Simulation summary

NaVO3 (space group Cc) was studied in r²SCAN, where its ε_inf equals 5.12, its minimum optical phonon frequency at q = 0 equals 95 cm^-1 and its top of the phonon spectrum at Γ with the LO–TO correction applied equals 965 cm^-1.
YSb₃Se₆ (1 0 1) (space group P2₁/c, monoclinic) was studied in r²SCAN (remark: perhaps lowered by a distortion), where its surface energy per unit area equals 0.19 J/m².
OsTlOBr₄ (space group C2/m, monoclinic) was studied in r²SCAN+rVV10, where its formation energy from the elements equals -0.66 eV atom⁻¹.
The (10-11) surface of NF3 (space group R3m) was studied in r²SCAN+rVV10, where its surface energy per unit area equals 0.06 J/m².
Within r²SCAN, BeB₂O₄ (space group R3̄, rhombohedral) is found to have a G of 172 GPa and a Young's modulus of 425 GPa.
Ga₃OCl₅ (space group P1̄, triclinic) was studied in r²SCAN+rVV10, where its G equals 7 GPa and its Young's modulus equals 18 GPa.
Zr₂Sc₃N₄ (space group R3̄m, rhombohedral) was studied in r²SCAN, where its V/N equals 13.2 Å3/atom.
Within HSE06, on the structure from r²SCAN, of the electrons alone, at long wavelengths, Zn₂CdBeP₄ (space group Pc, monoclinic) is found to have a birefringence at the HSE06 level of 0.443 and a refractive index n (HSE06) of 3.485.
Within r²SCAN, BaZnBO₃F (space group P6̄, hexagonal) is found to have a G of 32 GPa and a Young's modulus of 86 GPa.
Al₂CdSiN₄ (space group Cmc2₁, orthorhombic) was studied in r²SCAN+rVV10, where its net magnetization equals 0.00 μB/atom.
Within r²SCAN+rVV10, SiS (space group Cmc21) is found to have a calculated density of 2.26 g/cm^3, a ΔE vs. competing phases of 76 meV/atom and an E_coh of 4.44 eV atom⁻¹. In the lab, SiS (phase not stated) shows a density of 1.853 g/cm³ (288 K).
TaLu₂Ca₂N₅ (space group C2, monoclinic) was studied in r²SCAN, where its V/N equals 13.3 Å3/atom.